First-principles data

In1 Nb1 O4 in P2/c, #13, start: r²SCAN | G₀W₀@r²SCAN | minimum direct G0W0 band gap (r2SCAN starting point): 5.15 eV | G₀W₀/r²SCAN gap difference Eg(direct) − Eg(fundamental): 0.11 eV
Hf1 K2 Te3 in P6_3/mcm, #193 | r²SCAN, of the electrons alone, at long wavelengths | linear birefringence: 1.528 | optical index n: 2.903